First-principles data

We ran r2SCAN meta-GGA on CaMgAu₂ in P4/mmm, #123 and found that its formation energy per atom is -0.71 eV atom⁻¹.
We ran HSE06 hybrid DFT on InAlTe3 in Cc and found that its formation energy per atom is -0.51 eV atom⁻¹.
We ran vdW-DF-C09 on BaCoSO in P2₁/m, #11 (remark: doubtful: it includes the strain energy of another functional's geometry) and found that its formation energy per atom is -1.72 eV atom⁻¹.
When Li2CuBi in F-43m is calculated with r2SCAN meta-GGA, the formation energy per atom is -0.35 eV atom⁻¹.
When NbMoPd in P4/nmm is calculated with optB88-vdW (remark: doubtful: it includes the strain energy of another functional's geometry), the formation energy per atom is -0.18 eV atom⁻¹.
When BaSrO₄ in Cmmm, #65 is calculated with MACE-MPA-0 (machine-learned potential), the formation energy per atom is -2.02 eV atom⁻¹.
When Ga₄NPSbAs in I4̄, #82 is calculated with HSE06 hybrid DFT, the formation energy per atom is -0.30 eV atom⁻¹.
We ran r2SCAN+rVV10 on TiSn₃S₅Se₃ in P3m1, #156 and found that its formation energy per atom is -0.75 eV atom⁻¹.
When TaCu₃ in P6₃/mmc, #194 is calculated with r2SCAN meta-GGA, the formation energy per atom is 0.17 eV atom⁻¹.
We ran PET-OMat-S (machine-learned potential) on K₃Cu₃As₂ in R3̄m, #166 and found that its formation energy per atom is -0.31 eV atom⁻¹.
When Sr2P2O7 in C2/m is calculated with MACE-MPA-0 (machine-learned potential), the formation energy per atom is -2.91 eV atom⁻¹.
When TiGeO₄ in Pmc2₁, #26 is calculated with MACE-MPA-0+D3(BJ) (machine-learned potential), the formation energy per atom is -2.45 eV atom⁻¹.
When ZrTiAu in I4mm, #107 is calculated with HSE06 hybrid DFT (remark: doubtful: it includes the strain energy of another functional's geometry), the formation energy per atom is -0.39 eV atom⁻¹.
When V₂MoAl in P4₂/mmc, #131 is calculated with DFT (PBEsol), the formation energy per atom is -0.17 eV atom⁻¹.
When AlIn₃AsSb₃ in Pmm2, #25 is calculated with r2SCAN meta-GGA, the formation energy per atom is -0.28 eV atom⁻¹.
When La₂PdAgGe₂ in P6̄m2, #187 is calculated with DFT (PBEsol), the formation energy per atom is -0.79 eV atom⁻¹.
When stannite Ag₂ZnSiSe₄ is calculated with PET-OMat-S (machine-learned potential), the formation energy per atom is -0.36 eV atom⁻¹.
We ran r2SCAN+SOC on Ba₃Sr₃Zn₂ in Immm, #71 and found that its formation energy per atom is -0.09 eV atom⁻¹.
We ran rMS-RPBEl on Hf₄PtPd in P4/mmm, #123 and found that its formation energy per atom is -0.67 eV atom⁻¹.
When La₂CuGaSb in P4/mmm, #123 is calculated with HSE06 hybrid DFT (remark: doubtful: it includes the strain energy of another functional's geometry), the formation energy per atom is -0.54 eV atom⁻¹.
When Nb2CuAg3 in P-6m2 is calculated with r2SCAN meta-GGA, the formation energy per atom is 0.22 eV atom⁻¹.
We ran DFT (PBEsol) on GaSeS in Pmna, #53 (remark: doubtful: it relaxed to a cell whose proportions differ from the given one's by over 8%) and found that its formation energy per atom is -0.48 eV atom⁻¹.
We ran r2SCAN+D3(BJ) on V₄I₃Br₅ in Cm, #8 (remark: not the ground state) and found that its formation energy per atom is -1.29 eV atom⁻¹.
When NaAgPtBr6 in P312 is calculated with optB88-vdW, the formation energy per atom is -0.82 eV atom⁻¹.
We ran WC on RbHgAlF₆ in P312, #149 (remark: doubtful: it includes the strain energy of another functional's geometry) and found that its formation energy per atom is -2.69 eV atom⁻¹.
When BaSrRh4Ge2As2 in Amm2 is calculated with HSE06 hybrid DFT, the formation energy per atom is -0.95 eV atom⁻¹.
We ran r2SCAN+SOC on SrCa₃Zn₂ in P4mm, #99 and found that its formation energy per atom is -0.15 eV atom⁻¹.
We ran HSE06 hybrid DFT on MgLaCu₂ in Fm3̄m, #225 and found that its formation energy per atom is -0.17 eV atom⁻¹.
When Ti3Mo2Zn in Cmmm is calculated with WC (remark: doubtful: it includes the strain energy of another functional's geometry), the formation energy per atom is -0.18 eV atom⁻¹.
We ran DFT (PBEsol) on Cu2CdGeSSe3 in Cm and found that its formation energy per atom is -0.35 eV atom⁻¹.
When RuRhP in F4̄3m, #216 is calculated with SOGGA, the formation energy per atom is -0.58 eV atom⁻¹.
We ran HSE06 hybrid DFT on LaCo₂Al in R3̄m, #166 and found that its formation energy per atom is -0.28 eV atom⁻¹.